1. Mo<sub>2</sub>V<sub>3</sub>Co (R-3m, rhombohedral): DFT-PBEsol E<sub>f</sub> -0.02 eV/atom